Q: What does MACE-MPA-0 (machine-learned potential) give for MgHfZnGa in #47 ((010) biaxial strain, ε = +1.5%)?
A: The lowest optical phonon at the zone centre (negative if imaginary) is 103.5 cm⁻¹.

Task: estimate the HSE result for AlPt2Si2 in #12.
Answer: lowest optical phonon at the zone centre (negative if imaginary) 49.87 cm⁻¹

Q: What does HSE give for Ti5Te in #65?
A: The lowest optical phonon at the zone centre (negative if imaginary) is 132.0 cm⁻¹.

Q: What does GGA-PBEsol give for Mo2B3 in Imm2?
A: The lowest optical phonon at the zone centre (negative if imaginary) is 190.3 cm⁻¹, the electron-phonon coupling constant λ is 0.466 and the electrons' mean free path at 300 K is 7.451 nm.

Task: estimate the GGA-PBEsol result for RbB3S5 in P1 (on the lattice of KB3S5).
Answer: lowest optical phonon at the zone centre (negative if imaginary) 64.40 cm⁻¹, mean electronic relative permittivity 4.522 and long-wavelength refractive index (mean over directions) 2.127

Task: estimate the vdW-DF2 result for ScRh2Si2 in I4/mmm.
Answer: lowest optical phonon at the zone centre (negative if imaginary) 109.5 cm⁻¹

Q: What does PET-MAD-S 1.6 (machine-learned potential) give for Ge7C in Amm2 (+1.6% biaxial strain in the (001) plane)?
A: The lowest optical phonon at the zone centre (negative if imaginary) is 64.69 cm⁻¹.

Task: estimate the r²SCAN result for MgFe2SiP in #107 (constrained to the CdFe2SiP lattice).
Answer: lowest optical phonon at the zone centre (negative if imaginary) 172.1 cm⁻¹